DFT results

dissociation of Al(CH3)3* into Al(CH3)2* and CH3* on the Mo(110) surface precovered with CH3 at 7.1 nm⁻², 1.12 nm² cell by harmonic transition-state theory on r²SCAN+rVV10//rev-vdW-DF2 (remark: the same calculation in rev-vdW-DF2 missed its lab check on clean surfaces' barriers; the layer rearranges into a higher form than its reference, and a lower one may exist; getting through the layer probably has a higher barrier; may be too fast, as any rise to the separated fragments isn't counted) → log₁₀ of the forward rate constant kf (s⁻¹) at 200 °C 4.0, log₁₀ of the forward rate constant kf (s⁻¹) at 300 °C 5.1, log₁₀ of the forward rate constant kf (s⁻¹) at 400 °C 5.8, log10 of the unblocked reaction probability per gas-surface encounter at 300 °C (no blocking by the layer) -6.7
dissociation of adsorbed N2 into 2 N adatoms on Ru(0001) with NH preadsorbed at 9.8 nm⁻², 1.02 nm² cell by harmonic transition-state theory on rev-vdW-DF2 (remark: this method missed its lab check on clean surfaces' barriers; the layer rearranges into a higher form than its reference, and a lower one may exist; the barrier may be too high, as the path starts above the reactants' lowest state) → log₁₀ of the forward rate constant kf (s⁻¹) at 200 °C -14.0, log₁₀ of the forward rate constant kf (s⁻¹) at 300 °C -9.5, log₁₀ of the forward rate constant kf (s⁻¹) at 400 °C -6.3